Calculated properties

V₃Ir₂RhO₁₂ (space group Imm2) by r²SCAN+U → modulus of elasticity in shear 53 GPa, modulus of elasticity in tension 137 GPa
Cu₂KSe₂ (space group I4/mmm) by r²SCAN+rVV10 → bulk elastic modulus 42 GPa